Calculated properties

transition-state theory on r2SCAN+rVV10 run on clean copper (111) surface, reaction HfCl4 → HfCl3* + Cl* at a full inhibitor layer of isopropanol (bound by iPrOH → C3H7O* + ½ H2; 3.4 per nm²), 1.48 nm² cell, gas at 10 Pa (remark: not checked against measurements; from a constrained structure, not a true saddle; includes a rearrangement of the surface; the inhibitors move aside, over an unknown barrier; the top may be a constrained point on the way into the layer; with estimated vibrations) finished: log10(ν / s⁻¹) of the reaction out of the adsorbed state at 250 °C = 13.1, log10 of the surface reaction rate constant relative to the adsorbed state, k in s⁻¹, T = 250 °C = 11.0